Computed values

MgCr4O8 (F-43m) by revPBE → maximum site-projected spin moment 2.094 μB
CuAu-ordered GaP0.5As0.5, (001)-plane biaxial strain: +1%, cell clamped out of plane by DFT-PBE (remark: doubtful) → static k value 16.2
ScTiO3 (R3m) by DFT-PBEsol → enthalpy of formation -2.98 eV atom⁻¹
Hf2ZrNbO8 (Pmm2), -1.2% (010) biaxial strain by DFT (LDA) → cell length a 3.484 angstrom, cell length b 3.560 angstrom, lattice parameter c 9.955 angstrom, D_calc 8.999 g/cm3, average nearest-neighbor distance ⟨d_NN⟩ 2.045 angstrom, shortest bond length from Hf to its first coordination sphere 2.044 angstrom
zinc-blende SiGe (F-43m) by DFT-PBEsol → cell length a 5.541 angstrom, D_calc 3.933 g/cm3, average nearest-neighbor distance ⟨d_NN⟩ 2.399 angstrom
MoCoSi (Amm2), +1.5% uniaxial deformation along [001] by DFT-PBEsol → volume per atom 12.1 Å³/atom
Ti3NiSi4 (Pmc2_1), +0.5% (001) biaxial strain by DFT-PBE → cell length a 3.665 angstrom, cell length b 9.664 angstrom, lattice parameter c 6.516 angstrom, D_calc 4.527 g/cm3, average nearest-neighbor distance ⟨d_NN⟩ 2.445 angstrom, shortest bond length from Si to its first coordination sphere 2.387 angstrom
Co2Fe (I4/mmm) by DFT (LDA) → magnetic moment per atom 1.91 Bohr magnetons per atom
TaSe4 (P4/mcc) by DFT-r2SCAN → enthalpy of formation -0.55 eV atom⁻¹
ordered PbTi0.5Hf0.5O3 (Pmm2) by HSEsol → calculated band gap E_g 3.38 eV
Ta2O4S (C2/m) by r2SCANh → calculated band gap E_g 0.67 eV
Ca2BiNbO6 (P4/mmm) by MACE-MPA-0 (machine-learned potential) → volume per atom 15.2 Å³/atom